Calculated properties

Ti$_3$AlC(001)/m-HfO$_2$(001)/Ti$_3$AlC(001) stack, Al atom (bonded to 12 Ti at 2.82 to 3.06 Å; 4.1 Å into the electrode from the electrode's outer plane) in a stack by LAK ΔSCF on r2SCAN geometries (remark: atoms' shifts narrowly missed their lab check; one small model of the interface; the stack's own moments are left out; the frozen core made Al's shifts 12% off in test molecules) -> core-level Al 2p binding-energy shift (relative to the mean line inside the electrode) 0.07 eV
N(CH3)2 adsorbed on Si-terminated C54-TiSi2(111) precovered with 17.6 Si per nm², 1.36 nm² cell by rev-vdW-DF2 (remark: the surface itself rearranges; the layer rearranges into a lower form than its reference; the layer has a lower arrangement that the search missed; the search may have missed a lower arrangement of the layer) -> shortest bond from adsorbate N to surface Si 1.73 Å, longest C-H bond length within the adsorbate 1.11 Å, C-N bond length within the adsorbate 1.46 Å
dissociation of adsorbed SiHF into adsorbed SiH and F on Ru(0001) by RPBE//rev-vdW-DF2 (remark: not checked against measurements; a bond is so stretched that an adsorbate may be little more than its pieces) -> reaction energy (each species adsorbed separately) 1.26 eV
the first transition state in the aqueous cleavage of the Si-O bond of Si(OSiH3)3-OSiH3 (a cluster model of SiO2) by acid hydrolysis with H3O⁺, 3 further explicit waters, etchant at 1 mol/L, associative path; at this point: Si-O forms by B3LYP-D4/C-PCM (remark: the vibrations don't confirm a saddle) -> Si-O distance (bond to the leaving group) 1.739 Å, magnitude of the imaginary frequency 16 cm-1, Si-O distance (forming bond) 2.113 Å, angle between the forming bond and the bond to the leaving group 178 degrees
Si$_{22}$C$_{22}$O$_{33}$H$_{66}$ model of organosilicate glass (SiCOH) with a methyl-to-silicon ratio of 1, one CH4 molecule, at one cell's bottleneck, centred 1.79 Å from the nearest atom of the undisturbed glass, closest contact H to O 2.25 Å, at the transition state by r2SCAN+rVV10 (remark: the glass is a bond-switching model; one of the path's saddles is unconfirmed, so the barrier may be too low; a lower path may be missing) -> Bader charge of the molecule 0.00 e, longest bond length in the molecule 1.089 Å, largest displacement of an atom of the glass 2.24 Å, strain energy of the glass 0.40 eV, strain energy that stays once the gas is removed 0.12 eV
reaction MoH(EtCp)2* → MoH(EtCp)* + (EtCp)* on Mo(110) by harmonic transition-state theory on RPBE//rev-vdW-DF2 -> log10 of the forward rate constant in s⁻¹ (200 °C) 12.3, log10 of the forward rate constant in s⁻¹ (300 °C) 12.5, log10 of the forward rate constant in s⁻¹ (400 °C) 12.6, log10 of the backward rate constant in s⁻¹ (300 °C, per site at unit coverages) 11.3
the aqueous oxidation of the Si-H bond of Si(GeH3)(SiH3)2-H (a cluster model of SiGe) by peracetic acid, 3 further explicit waters, etchant at 1 mol/L, one-step oxidation by r2SCAN-D4/SMD//B3LYP-D4 (remark: this method missed its lab check; the change with temperature is unreliable; B3LYP-D4 and ωB97M-V disagree, so the saddle may be misplaced) -> log10 of the Eyring rate per bond in s⁻¹ (80 °C, 1 mol/L of etchant) 0.1
aluminum nitride AlN (space group #186), periodically ordered alloy containing 1 B_Al per 8 Al lattice sites, wurtzite structure, neutral Al7BN8 cell of symmetry P3m1, in shear on (10-10) along [-12-10], other stresses relaxed by r²SCAN -> strain normal to the plane (at 1.4% shear strain) 0.0 %, strain normal to the plane (at 3.5% shear strain) 0.1 %, strain normal to the plane (at 7% shear strain) 0.4 %, strain normal to the plane (at 8.8% shear strain) 0.7 %, strain normal to the plane (at 10.5% shear strain) 1.0 %, strain normal to the plane (at 12.1% shear strain) 1.2 %
ferroelectric Pca2_1 Hf$_{0.5}$Zr$_{0.5}$O$_2$(001) film sandwiched between W(110) electrodes under short-circuit conditions, 8 cation planes thick, ordered alloy, bcc W strained to fit the film, abrupt single-domain model, polarization counted from cubic fluorite, with Nb in place of all the outermost cations and 1/2 O added for each outermost cation at its top interface by r2SCAN+rVV10 (remark: not checked against measurements; such voltages were far off in lab checks, mostly with the wrong sign) -> built-in voltage (top electron barrier minus bottom, at zero displacement field) -0.12 V
amorphous SiO$_2$ with 4.1×10¹⁴ OH/cm², (diethylamino)trimethylsilane adsorbed, 1.45 nm² cell by transition-state theory on rev-vdW-DF2//r2SCAN+rVV10 (remark: not checked against measurements; one patch of a glass that a learned potential made; the slab has a lower form) -> Arrhenius activation energy of molecular desorption (250 °C) 0.91 eV, log10 of the rate constant of molecular desorption in s⁻¹ (150 °C) 8.0, log10 of the rate constant of molecular desorption in s⁻¹ (250 °C) 10.0, log10 of the rate constant of molecular desorption in s⁻¹ (350 °C) 11.4, log10 of the rate constant of molecular desorption in s⁻¹ (450 °C) 12.4
otherwise uncovered Si(001)-2×1 surface, one Ge atom buried just below the reacting site, reaction H* + H* → H2(g) (recombinative desorption) at neighbouring atoms of two dimers in one row (Si-H and Si-H), 2.36 nm² cell by transition-state theory on RPBE//r2SCAN+rVV10 (remark: r2SCAN+rVV10 missed its lab check on barriers; a bare dimer is flat rather than buckled in some state) -> log10 of the rate constant of crossing the barrier in s⁻¹ (400 °C) -0.9, log10 of the rate constant of crossing the barrier in s⁻¹ (600 °C) 2.6, log10 of the rate constant of crossing the barrier in s⁻¹ (800 °C) 4.8, log10 of the rate constant of crossing the barrier in s⁻¹ (1000 °C) 6.3
gas-phase reaction La(iPr-amd)3 + H2O → La(OH)(iPr-amd)2 + HiPr-amd, iPr-amd: N,N'-diisopropylacetamidinato by transition-state theory on ωB97M(2)//PBE0-D3(BJ) (remark: not checked against measurements; the saddle lies below the separated products; the reactants first form a complex; the barrier from the reactants' complex may be much higher) -> log10 of the rate per molecule in s⁻¹ under 100 Pa of the co-reactant (300 °C) 6.7, log10 of the rate per molecule in s⁻¹ under 100 Pa of the co-reactant (400 °C) 5.9
O vacancy in a-In$_2$O$_3$, 180-atom sample no. 6 by HSE06 (remark: a learned potential made the glass; not checked against measurements; the highest saddle's energy is only estimated; corrected for the glass's own relaxation) -> long-range migration barrier from the deepest site (charge +2) 1.14 eV
ZrO$_2$:(Sc,F) in the polar Pca2₁ phase, 12.5% cation-site Sc and 6.25% anion-site F, stress-free, one quasi-random Zr28Sc4O60F4 cell by PBEsol -> mean static permittivity (at fixed strain) 24.6, static permittivity along the long axis a (at fixed strain) 21.4, static permittivity along b (at fixed strain) 25.9, static permittivity along the polar axis c (at fixed strain) 26.4
amorphous-phase Ga$_2$O$_3$, Ga atom (neighbours O at 1.84, 1.89, 1.93, 2.03 and 2.07 Å; nearest metal Ga at 2.91 Å; 5.22 Å from the defect) at an O vacancy (charge +1; the missing O was bonded to 3 Ga; nearest metals Ga at 1.9 Å, Ga at 2.2 Å, Ga at 2.6 Å, Ga at 2.7 Å and Ga at 2.9 Å) by r²SCAN (remark: not checked against measurements; a learned potential made the glass; this method's Ga and In couplings were 30 to 70% too small in two measured radicals; the isotropic part lacks core polarization; this form is never the stable one in HSE06) -> isotropic ⁶⁹Ga hyperfine coupling 53.7 MHz, principal ⁶⁹Ga hyperfine value (smallest in size) 52.6 MHz, principal ⁶⁹Ga hyperfine value (middle in size) 52.8 MHz, principal ⁶⁹Ga hyperfine value (largest in size) 55.6 MHz
EI fragmentation InF(OH)$_2$ + e⁻ → [OH]⁺ + InF(OH) + 2e⁻ (gas phase) by PBE0-D3(BJ)//ωB97X-D3(BJ) (remark: not checked against measurements) -> thermochemical threshold energy at 0 K 16.26 eV